{"formula": "S–Ti pair (neutral atoms, isolated)", "case": "lowest state identified, spin-unrestricted SCF", "xc": "scalar-relativistic r²SCAN", "net unpaired electron count at an internuclear distance of 0.45 Å": 0.00, "net unpaired electron count at an internuclear distance of 0.6 Å": 4, "net unpaired electron count at an internuclear distance of 0.8 Å": 4, "net unpaired electron count at an internuclear distance of 0.9 Å": 4, "net unpaired electron count at an internuclear distance of 1 Å": 4, "net unpaired electron count at an internuclear distance of 1.1 Å": 2}
{"formula": "dicobalt hexacarbonyl tert-butylacetylene adsorbed on amorphous Al2O3 with 7.2 OH per nm²", "case": "coverage 0.45 per nm², intact", "xc": "rev-vdW-DF2//r²SCAN+rVV10", "remark": "not checked against measurements; one small patch, and a learned potential made the glass; the surface is metastable, as it has a lower form", "ΔE_ads (negative means binding) [eV]": -0.91}
{"formula": "polar orthorhombic (Pca21) HfO2 with N on 3.12% of the anion sites and compensating vacancies on 1.56% of the O sites", "case": "(111) film at 0% biaxial strain, Hf32O61N2 cell, single domain, axis 1 the long one and 3 along the polarization as counted from fluorite", "xc": "LDA", "remark": "not checked against measurements", "substrate-clamped piezoelectric constant d33,f in the out-of-plane direction [pm/V]": -1.10}
{"formula": "bare β-Si3N4(0001)", "case": "etch step CH3F(g) → CH3 (on 1 N) + F (on 1 Si) (CH3F breaking its C-F bond), 1.50 nm² cell", "xc": "HSE06-D3(BJ)//r²SCAN+rVV10", "remark": "not checked against measurements; a lower path may exist; the surface is metastable, as it has a lower form", "reaction barrier measured from the adsorbed initial state [eV]": 0.85, "E(TS) − E(separated reactants) [eV]": -0.26, "reverse activation energy [eV]": 4.17}
{"formula": "Tm-doped monoclinic ZrO2 (P21/c) with Tm on 12.5% of cation sites and charge-compensating vacancies on 3.12% of O sites", "case": "relaxed lattice parameters and positions (zero stress), one Zr28Tm4O62 SQS, no configurational averaging", "xc": "r²SCAN", "remark": "not checked against measurements", "ε∞ (mean)": 4.65}
{"formula": "silicon dangling bond with back bonds to two oxygen atoms and one silicon atom near the interface of SiO2 with Si0.75Ge0.25(110) strained to match the silicon lattice", "case": "1.4 Å into the amorphous SiO2 from interface 1, total charge 0, reaction: Si• + HCl → Si-Cl + H", "xc": "r²SCAN + transition-state theory with a kT/h prefactor", "remark": "one path at one site in one model; not checked against measurements", "base-10 logarithm of the zero-point-corrected forward rate in s⁻¹ at 125 °C": 7.4, "base-10 logarithm of the zero-point-corrected forward rate in s⁻¹ at 400 °C": 9.9, "log10 k_−1 (k_−1 in s⁻¹, reverse step, ZPE-corrected) at 125 °C": 4.8, "log10 k_−1 (k_−1 in s⁻¹, reverse step, ZPE-corrected) at 400 °C": 8.3}
{"formula": "bare TiN(100)", "case": "tetrakis(dimethylamido)molybdenum adsorbed, 1.16 nm² cell", "xc": "RPBE//r²SCAN+rVV10", "remark": "not checked against measurements; crowded by its periodic images", "adsorption energy of the intact molecule, negative when bound [eV]": 0.73}
{"formula": "wurtzite GaN", "sg": "P63mc", "case": "F on N's site, charge +2, atom: Ga with 3 N at 1.88 to 1.89 Å and 1 F at 2.20 Å, 2.2 Å from the defect", "xc": "r²SCAN", "ground-state Bader charge of Ga [e]": 1.62, "change in Ga Bader charge relative to the perfect crystal [e]": 0.01}
{"formula": "Hf(OEt)4 adsorbed on bare Cu2O(111)", "case": "molecularly adsorbed at 0.81 per nm²", "xc": "ωB97M-V//r²SCAN+rVV10", "remark": "not checked against measurements; counts from the monomer, though the vapour can be largely dimers", "ΔE_ads (negative means binding) [eV]": -4.18}
{"formula": "bare (110) face of tungsten", "case": "methoxo(methyl)bis(methylcyclopentadienyl)hafnium adsorbed on a full inhibitor layer of ethanol (bound by EtOH → C2H5O* + ½ H2; 6.7 per nm²), in-plane cell area 1.48 nm²", "xc": "r²SCAN+rVV10", "smallest separation between an Hf atom of the molecule and an H atom of an inhibitor [Å]": 3.35, "Hf height of the precursor above the pristine layer's top heavy atom [Å]": 3.3, "total Bader charge of the adsorbed molecule [e]": 0.00}
{"formula": "gaseous AlBr2", "case": "name: aluminium dibromide", "xc": "ωB97X-D3(BJ)", "center–ligand internuclear distance R(Al–Br) [Å]": 2.255, "Br–Al–Br angle [°]": 118}
{"formula": "aluminum phosphide", "sg": "F-43m", "case": "negative Frank partial dislocation, (111) stacking fault bounded by 1/3⟨111⟩ partials running along ⟨110⟩, minimum-energy core found, arrayed dipoles with a core-to-core spacing of 19 Å", "xc": "dielectric-dependent r²SCAN hybrid on r²SCAN geometries", "remark": "the same calculation in HSE06 missed its lab check", "highest occupied level relative to the bulk VBM, over both cores (bulk band gap 2.58 eV) [eV]": 1.23, "lowest unoccupied level relative to the bulk VBM (over both cores, bulk band gap 2.58 eV) [eV]": 2.07}
{"formula": "monoclinic hafnium oxide", "sg": "P21/c", "case": "C on the O site complexed with C on the O site, charge +1, spin 1/2, on the O site with 3 Hf at a mean 2.08 Å and the O site with 3 Hf at a mean 2.08 Å, about C1 symmetry, nucleus: C with 1 C at 1.30 Å and 3 Hf at 2.22 to 2.67 Å, part of the defect, 1.3 Å from the atom with the most spin", "xc": "DD-PBE0 on HSE06 geometries", "¹³C isotropic hyperfine parameter a_iso [MHz]": 6.63, "anisotropic ¹³C HFC A_aniso (A∥ = A_iso + 2A_aniso) [MHz]": 24.2, "atomic spin population (Voronoi partitioning) [electrons]": 0.261}
{"formula": "the reaction CH2CH* + O* → C2H2* + OH* on Mo(110)", "xc": "RPBE//rev-vdW-DF2", "remark": "a lower path, on which other bonds change too, may exist", "activation energy relative to the separately adsorbed reactants [eV]": 1.34}
{"formula": "single Hf_Al defect 4.0 Å beneath the Al-terminated Al3Ti(110) surface", "xc": "rev-vdW-DF2", "remark": "this method missed its lab check on pure metals", "formation energy of substitutional Hf on the Al site (referenced to the elemental solids) [eV]": 0.48}
{"formula": "amorphous In-Ga-Zn-O (In:Ga:Zn = 3:1:2)", "case": "In atom (bonded to 6 O; 3.84 Å from the defect) at an O vacancy holding one H (charge -1; as H on metal; the missing O was bonded to 2 In and 2 Zn; nearest metals In at 1.3 Å, In at 1.7 Å, In at 2.8 Å, Zn at 3.8 Å and Ga at 3.8 Å)", "xc": "LAK on r²SCAN geometries", "remark": "such values missed their lab check, which had only other elements; a learned potential made the glass; metals trap two of the electrons, and in HSE06 such forms are almost never as stable as charge +1", "¹¹⁵In quadrupole coupling C_Q (eQV_zz/h) [MHz]": -160}
{"formula": "transition state in the aqueous cleavage of the Al-O bond of [C2H8AlO8]⁺ (SMILES O=C1[O][Al+:1](<-[OH2])(<-[OH2])(<-[OH2])(<-[OH2:2])[O]C1=O, between its mapped atoms) by water", "case": "3 further explicit waters, in pure water, water exchange; at this point: Al-O breaks", "xc": "B3LYP-D4/C-PCM", "Al–O distance to the leaving group [Å]": 3.113, "imaginary frequency (absolute value) [cm-1]": 94}
{"formula": "low-density non-crystalline InGaZnO4 (mass density 5.53 g/cm³)", "case": "Ga atom (bonded to 5 O; 2.67 Å from the defect) at interstitial H (charge -1; as H on metal; nearest metals Zn at 1.7 Å, Zn at 1.9 Å, Zn at 2.1 Å, Ga at 2.7 Å and Zn at 2.7 Å)", "xc": "r²SCAN", "remark": "not checked against measurements; a learned potential made the glass; usually not the lowest form at this charge; without the cell's charged background, about 0.2 eV higher per unit of positive charge; with the core hole its sign may differ", "initial-state Ga 1s core-level binding energy shift relative to the Ga average in the defect-free film [eV]": -0.22, "Ga 1s binding energy shift in the initial-state approximation, relative to the same atom without the defect [eV]": -0.15}
{"formula": "O-precovered Ru(0001) (7.5 O per nm²) with adsorbed Ru(PF3)5", "case": "slab cell with a surface area of 1.59 nm²", "xc": "rev-vdW-DF2", "net Bader charge of the adsorbate [e]": -0.03, "adsorption-induced work function change [eV]": -0.20, "ω_max of the adsorbate (harmonic) [cm-1]": 901}
{"formula": "H-covered Ge(001)-2×1", "case": "reaction SiCl2(g) + H* → SiHCl2* (insertion in a surface bond) at a surface Ge atom, 2.56 nm² cell", "xc": "ωB97M-V//r²SCAN+rVV10 with a CCSD(T) cluster correction", "remark": "not checked against measurements", "adsorption energy of the reactant before it reacts (negative values mean binding) [eV]": -0.58, "energy of reaction, from isolated reactants to product [eV]": -2.13}
{"formula": "AlN(10-10), with one NH2 on each top Al and one H on each top N", "case": "surface N atom (bonded to 2 H and Al, and to Al of the adsorbate; donating 2 H bonds to N; level with the adsorbate-free surface's top heavy atom; one of 2 alike) beside the adsorbed product of the step N-H* + AlBr3 → N-AlBr2* + HBr, coverage 1.08 per nm²", "xc": "r²SCAN on r²SCAN+rVV10 geometries", "remark": "the product may have lower forms", "ground-state Bader charge of N [e]": -1.73, "final-state Bader charge of N, including the core-hole charge [e]": -1.50, "peak-to-peak variation of the initial-state nitrogen 1s shift among like atoms [eV]": 0.10}
{"formula": "dried amorphous SiO2, with strained, exposed Si and 1.4 free OH per nm²", "case": "C atom (bonded to 2 H, N and C; one of 4 alike) of intact adsorbed Hf(NEtMe)4, coverage 0.69 per nm²", "xc": "HSE06 ΔSCF on r²SCAN+rVV10 geometries", "remark": "its lab check passed, but had no case like this; one small patch, and a learned potential made the glass; the surface is metastable, as it has a lower form; at best metastable, as a reacted form is lower", "C 1s BE (vs. E_vac of the adsorbate-free surface, one-point calibration to experiment) [eV]": 291.05}
{"formula": "splitting of chemisorbed SiClOH into adsorbed SiOH and a chlorine adatom on Si-terminated Mo5Si3(110)", "xc": "harmonic transition-state theory on rev-vdW-DF2", "remark": "this method missed its lab check on barriers", "log10 of the forward rate constant in s⁻¹ at 200 °C": 4.7, "log10 of the forward rate constant in s⁻¹ at 300 °C": 6.1, "log10 of the forward rate constant in s⁻¹ at 400 °C": 7.1, "common logarithm of the rate constant of the back reaction in s⁻¹ per site, at 300 °C and unit coverages": 3.6}
{"formula": "AlH(dmap) adsorbed on Cu(111)", "case": "dmap: 1-dimethylamino-2-propoxide", "xc": "r²SCAN+rVV10//rev-vdW-DF2", "remark": "the same calculation in rev-vdW-DF2 missed its lab check", "ΔE_form, energy zero set by solid Al and CH4, H2O, NH3 and H2 gases [eV]": 2.26}
{"formula": "an isolated pair of neutral V and Cd atoms", "case": "lowest electronic state found, relative to the separate atoms", "xc": "scalar-relativistic PBE0", "remark": "not checked against measurements", "pair potential V(r) at r = 0.25 Å [eV]": 11246.2, "pair potential V(r) at r = 0.3 Å [eV]": 7282.8, "pair potential V(r) at r = 0.35 Å [eV]": 4898.7, "pair potential V(r) at r = 0.4 Å [eV]": 3424.1, "pair potential V(r) at r = 0.45 Å [eV]": 2467.8, "pair potential V(r) at r = 0.5 Å [eV]": 1829.4}
{"formula": "the gas-phase dissociation Fe(OH)2 → Fe(OH) + OH", "xc": "B2GP-PLYP-D3(BJ)//ωB97X-D3(BJ)", "remark": "not checked against measurements; a ground state's spin is unsure", "dissociation energy at 0 K [eV]": 4.56}
{"formula": "one Hf adatom on free-standing monolayer 1H-MoS2 with a 21.8° pentagon/heptagon tilt grain boundary (Mo-Mo bonded)", "xc": "rev-vdW-DF2 on r²SCAN+rVV10 geometries", "remark": "the same calculation in r2SCAN+rVV10 missed its lab check", "E_sheet + E_free atom − E_sheet+atom at the most stable site [eV]": 6.62, "energy at the top of the pass-through barrier, relative to the atom far from the sheet [eV]": -4.95, "most favourable site energy, adatom on the perfect sheet taken as zero [eV]": -4.00, "relative energy of the pass-through transition state (zero: adatom on pristine sheet) [eV]": -2.33}
{"formula": "amorphous-phase La2Si2O7", "case": "reaction Si-O + H2O → Si-OH + H-O of one molecule with one Si-O bond, at one 1.6 Å bond picked as typical, with the attacked Si bonded to 4 O, and the leaving O to 1 Si and 2 La at angles of 124° and 134° to the bond, in the product", "xc": "r²SCAN+rVV10", "remark": "a learned potential made the glass; other bonds change too", "d(Si–O) between the attacked and leaving atoms [Å]": 3.36, "Si–O_mol distance at the attacked Si [Å]": 1.63, "distance d(O–H) between the molecule's O and the H being transferred [Å]": 2.69, "leaving O–transferred H separation [Å]": 0.99}
{"formula": "gas-phase ligand exchange Pt(MeCp)(CH3)3 + AlH3 → PtH(MeCp)(CH3)2 + AlH2(CH3)", "xc": "PBE0-D3(BJ)//ωB97X-D3(BJ)", "remark": "not checked against measurements", "enthalpy of reaction at 298 K [kJ mol⁻¹]": -59.9}
{"formula": "amorphous TiO2 with 4.1×10¹⁴ OH/cm²", "case": "reaction O-H* + MoCl5 → O-MoCl4* + HCl at a full inhibitor layer of acetylacetone (enol) (bound by Hacac + OH* → C5H7O2* + H2O; 2.0 per nm²), surface cell area 1.46 nm², p = 10 Pa", "xc": "transition-state theory on r²SCAN+rVV10", "remark": "not checked against measurements; one patch of a glass that a learned potential made; with estimated vibrations", "Arrhenius Ea of the reaction from the adsorbed state at 400 °C [eV]": 0.36, "log10 A (s⁻¹), reaction from the adsorbed state, 400 °C": 11.9, "log10 k_fwd (k_fwd in s⁻¹, adsorbed reactant) at 400 °C": 9.2, "log10 of the backward rate constant (s⁻¹) at 400 °C": 7.7, "decadic logarithm of the reaction probability per incident molecule at 400 °C": -1.8}
{"formula": "scission by aqueous HF2⁻ of the Nb–N bond in a NbO(OH)2-NHNbO(OH)2 cluster modeling the oxidized surface of niobium nitride", "case": "3 additional explicit water molecules, 1 M etchant, pathway in which the metal first binds the incoming group", "xc": "PBE0-D3(BJ)/SMD//B3LYP-D4", "remark": "this method missed its lab check; no saddle was found, so a constrained structure stands in for it; includes the metal's uptake of water; the metal may hold too few waters; forms with a further bridge, which can be much lower, were left out", "free energy of the third transition state (Nb-N bond breaking) with respect to the isolated reactants at 25 °C [kJ mol⁻¹]": -71.8}
{"formula": "LuPtSn", "sg": "P-62m", "case": "r2SCAN-optimized geometry", "xc": "LAK + Boltzmann transport with a constant relaxation time", "remark": "the same calculation in r2SCAN missed its lab check on Hall coefficients for a constant mean free path; so anisotropic that a polycrystal's value can lie far from the mean", "low-field ordinary Hall constant at 295 K for a field applied along the a direction (positive if hole-like) [×10⁻¹⁰ m³/C]": 4.21, "low-field ordinary Hall coefficient RH at 295 K for B ∥ c [×10⁻¹⁰ m³/C]": 38.4, "orientationally averaged weak-field ordinary Hall coefficient at 295 K [×10⁻¹⁰ m³/C]": 15.6}